Simulation summary

* BiSb3SeTe5 in Cm, freestanding sheet, 2-layer: PBE+D3(BJ) mean NN distance 3.004 Å, height difference Δz between the highest and lowest atoms 17.40 Å, mean interlayer d-spacing 9.996 Å